{"compound": "Ni6SiB2", "space_group": "Immm, orthorhombic", "method": "DFT-PBEsol", "shear modulus G [GPa]": 87, "tensile modulus [GPa]": 234}
{"compound": "Ag24ReP23S24", "space_group": "Cm", "method": "DFT-r2SCAN", "shear modulus G [GPa]": 18, "tensile modulus [GPa]": 49}
{"compound": "Ta3Y2Si4", "space_group": "P21/c, monoclinic", "method": "DFT-r2SCAN", "shear modulus G [GPa]": 107, "tensile modulus [GPa]": 262}
{"compound": "Cs2NiO2", "space_group": "I4/mmm", "method": "r²SCAN+U+rVV10", "shear modulus G [GPa]": 11, "tensile modulus [GPa]": 28}
{"compound": "BaSi2O5", "space_group": "Pnma", "method": "r²SCAN+rVV10", "shear modulus G [GPa]": 37, "tensile modulus [GPa]": 93}
{"compound": "Ca3MnV4P8O32", "space_group": "C2/m, monoclinic", "method": "r²SCAN+U", "shear modulus G [GPa]": 57, "tensile modulus [GPa]": 139}
{"compound": "AlMgLiSe3", "space_group": "Cc, monoclinic", "method": "DFT-r2SCAN", "shear modulus G [GPa]": 18, "tensile modulus [GPa]": 48}
{"compound": "In2Hg5S8", "space_group": "C2, monoclinic", "method": "DFT-r2SCAN", "shear modulus G [GPa]": 15, "tensile modulus [GPa]": 39}